First-principles data

formula	symmetry	method	shear elastic modulus [GPa]	elastic modulus [GPa]
HgZn3Te4	#121	r2SCAN meta-GGA	22	57